Calculated properties

Q: What does vdW-DF3-opt1 give for tetragonal CsMg4PAs2 (P4/mmm) (+1% biaxial strain in the (100) plane)?
A: The atomic volume is 26.0 A^3/atom.

Task: estimate the HISS result for rhombohedral ScZnAsO (R-3m) (on the lattice of YZnAsO).
Answer: calculated smallest valence-to-conduction band gap at the same k-point 1.173 eV